According to HSE06 hybrid DFT, P_Ge (site 7 of 9) in ordered Sn0.25Ge0.5625Si0.1875 in P1, #1 (substituted fraction x = 1/18) has a computed gap between the highest occupied and lowest unoccupied levels of 0.000 eV.
According to DFT (PBEsol), the (110) AgSc3Mg4 surface in P4/mmm, #123 (12.3 Å thick) has a mean density of states in a window of roughly ±0.2 eV centred on EF of 1.021 states/eV per atom.
According to DFT (PBEsol), neutral H_i in Pd6CrMg in P4/mmm, #123 (32-atom supercell) has a mean density of states in a window of roughly ±0.4 eV centred on EF of 0.936 states/eV per atom, a total spin magnetic moment of the cell of 0.000 Bohr magnetons and a largest local magnetic moment (spin contribution) of 2.788 Bohr magnetons.
According to r2SCAN meta-GGA, Se_S (site 2 of 3) in a sheet of ordered WS1.5Te0.5 (with 8.33% selenium) (remark: doubtful) has a VBM depth below vacuum of 5.97 eV.